Calculated properties

Task: estimate the r2SCAN result for ScVO4 (P2/c).
Answer: distance to the next valence band 0.11 eV

Q: What does r2SCAN give for Li₂CuBr₄ (C2/m, monoclinic)?
A: The formation energy is -1.2 eV/atom.

Q: What does r²SCAN+rVV10 give for NiRu₃Sb₁₂ (R3̄, rhombohedral)?
A: The plasma frequency is 1.84 eV, the rms Fermi velocity is 2.27 ×10⁵ m/s, the resistivity times mean free path is 38.0 ×10⁻¹⁶ Ω m², the lowest plasma frequency is 1.73 eV, the highest plasma frequency is 1.89 eV and the resistivity times mean free path along best axis is 36.3 ×10⁻¹⁶ Ω m².

Task: estimate the r2SCAN result for Ca2Ag2Al3 (C2/m).
Answer: mean Bader basin volume (Ca) 14.7 Å³, mean Bader basin volume (Ag) 29.5 Å³ and mean Bader basin volume (Al) 20.3 Å³

Q: What does r2SCAN give for PbReO₄Cl (Pmn2₁, orthorhombic)?
A: The bulk over shear modulus is 1.70, the longitudinal sound speed is 2.57 km/s, the transverse sound speed is 1.48 km/s, the mean sound speed is 1.64 km/s, the Debye temperature is 188 K and the minimum lattice thermal conductivity is 0.46 W/(m K).

Task: estimate the r2SCAN result for zirconium sesquioxide (Zr₂O₃) (Pnma, orthorhombic).
Answer: hole mass (along b) 0.60 m_e, hole mass (along a) 1.2 m_e and hole mass (along c) 3.6 m_e

Task: estimate the r2SCAN result for HfAu₂Zn (P4/mmm, tetragonal).
Answer: volume 17 Å³/atom

Task: estimate the GW (G0W0@r²SCAN) result for Rb₂PtAs₂ (Cmcm, orthorhombic).
Answer: quasiparticle weight at valence top 0.72 and quasiparticle weight at conduction bottom 0.77